With PET-MAD-S 1.6 (machine-learned potential), we obtain for HfZr2CN2 (space group P3m1) an E_form of -1.72 eV per atom.
With GGA-PBE, we obtain for magnesite (magnesium carbonate) (space group R3̄c) an E_form of -2.04 eV per atom. Experiment gives MgCO3 (R-3c) a formation enthalpy of -1095.8 kJ/mol, or -2.2714 eV/atom (magnesite, 298.15 K).
With GGA-PBEsol, we obtain for RuVN₂ (space group P6̄m2) an E_form of -0.29 eV per atom.
Calculations on YScGa2N4 (space group P4mm) with GGA-PBEsol yield an E_form of -1.00 eV per atom.
Calculations on Cd₂ZnS₂Se (space group I4̄m2) with PET-MAD-S 1.6 (machine-learned potential) yield an E_form of -0.84 eV per atom.
With DFT-LDA, we obtain for Al₂PN (space group R3m) an E_form of -0.83 eV per atom.
With GGA-PBEsol, we obtain for ScCu₂ (space group I4/mmm) an E_form of -0.25 eV per atom.
Calculations on TiWN₂ (space group P6̄m2) with GGA-PBE yield an E_form of -0.99 eV per atom.